DFT results

AlH(N(CH3)2)/RhAl(110) (Al/Rh termination) by rev-vdW-DF2 => shortest Al-Rh distance (adsorbate Al, surface Rh) 2.40 Å, shortest Al(adsorbate)–Al(surface) bond length 2.91 Å, shortest H-Rh distance (adsorbate H, surface Rh) 1.65 Å, Al–N bond distance in the adsorbate 1.78 Å, longest C-N bond length in the adsorbate 1.46 Å, Al–H bond distance in the adsorbate 2.01 Å